K3NaS2O8 (P-3m1) by DFT-PBEsol → calculated width of the largest electronic gap close to EF 5.479 eV, calculated electronic gap between occupied and empty levels 5.479 eV
(101̄0)-oriented Au1 Cu1 Pd6 Sn4 surface (No. 164), 11.7 Å film by DFT-r2SCAN → electronic DOS in a window of about ±0.2 eV centered on the Fermi energy 0.396 states/eV per atom
ordered K₀.₅Li₀.₅AgI₂ (No. 23) by DFT-PBEsol → absorption edge at α = 10 μm⁻¹ 2.868 eV, optical reflectance for 589 nm light 18.21 %, n at 589 nm 2.489, extinction coefficient at 589 nm 0.000, n at 193 nm 2.029, extinction coefficient at 193 nm 1.351
Mg2 O4 Sn1 Zn1 (No. 6), Al_{Sn} defect, 1 in 4 by DFT-HSE06 (remark: doubtful: it includes the strain energy of another functional's geometry) → substitution energy -3.7 eV
YCuZn (P-62m) by DFT-r2SCAN → enthalpy of formation -0.4 eV/atom
C1 La1 Sc1 (No. 59) by DFT-r2SCAN → lattice parameter a 3.562 Å, lattice constant b 4.623 Å, cell length c 8.500 Å
germanium(IV) sulfide (No. 137), C_{S} defect, 1 in 16 by PBEsol+SOC → M_tot per cell 1.999 μB, maximum spin magnetic moment on a single atom 0.792 μB, maximum absolute site-resolved orbital moment m_orb 0.001 μB
I3 In1 Mn1 (No. 12) by PBEsol+DMFT (remark: not the ground state) → calculated energy band gap 3.1 eV
(112̄0)-oriented Br2 H1 K1 surface (No. 194), 5.1 Å film by r²SCAN+rVV10 → calculated min. direct gap 5.445 eV
Ga5 Sr2 Zn3 (No. 115), Hᵢ× defect, 30-atom cell by DFT-r2SCAN (remark: doubtful) → electronic DOS in a window of about ±0.4 eV centered on the Fermi energy 0.280 states/eV per atom
C2 Ti1 V2, thin (112̄0)-oriented layer, about 7 Å thick (on the ordered crystal's own axes), with Zr for the outermost Ti by DFT-HSE06 → calculated energy band gap 0.0 eV
ZnSnS3 (R-3) by r²SCAN+D3(BJ) → electron band mass 0.18 m_e
ordered Hg₀.₅Zn₀.₅Te (No. 3) by r²SCAN+D3(BJ)-ATM → calculated width of the largest electronic gap close to EF 0.588 eV, calculated electronic gap between occupied and empty levels 0.588 eV
Se5 Ta1 Te3 W3 (No. 156), As_{Se} defect (site 1 of 5), 1 in 15 by DFT-r2SCAN (remark: doubtful: it includes the strain energy of another functional's geometry) → substitution energy 1.4 eV
Cu2 I4 Zn1 (No. 121), Cuᵢ× defect, 35-atom cell, from the pure elements by DFT-r2SCAN → defect formation energy 2.1 eV
Al1 Co8 Ta1 Ti2 (No. 25), Zr_{Ti} defect (next to 2 Al, 12 Co and 2 Ti), 1 in 4 by DFT-r2SCAN (remark: doubtful) → electronic DOS in a window of about ±0.4 eV centered on the Fermi energy 0.932 states/eV per atom, maximum spin magnetic moment on a single atom 1.473 μB
(112̄0)-oriented WC-type hafnium monosulfide surface (No. 187), 11.7 Å film by DFT-r2SCAN → surface energy 2.0 J/m²
Mg2 Pb5 S5 Se2 (No. 8) by DD-RSH-CAM+SOC → calculated width of the largest electronic gap close to EF 0.240 eV, calculated electronic gap between occupied and empty levels 0.240 eV
InCrBF6 (P1) by OFR2 → calculated width of the largest electronic gap close to EF 1.392 eV, calculated electronic gap between occupied and empty levels 1.392 eV
Ge1 W3 (No. 223), Cᵢ× defect, 32-atom cell by rev-vdW-DF2 → electronic DOS in a window of about ±0.4 eV centered on the Fermi energy 0.480 states/eV per atom
Ge1 Ni1 Pd1 (No. 129) by DFT-r2SCAN → lattice parameter a 3.609 Å, cell length c 6.215 Å [observed: a = 3.595, c = 6.272 Å (PbFCl type, X-ray diffraction)]
Mo3 Nb1 S4 Se4 (No. 187), v_{Se}× defect (next to 3 Mo), 36-atom cell by optB88-vdW → electronic DOS in a window of about ±0.4 eV centered on the Fermi energy 0.308 states/eV per atom
Au3 Y1 (No. 59), Ga_{Au} defect (site 1 of 2), 1 in 24 by DFT-HSE06 → electronic DOS in a window of about ±0.4 eV centered on the Fermi energy 0.310 states/eV per atom
MgGa2GeO6 (C2/c), (100) surface, 8.3 Å film by DFT-PBEsol → ionization potential 7.4 eV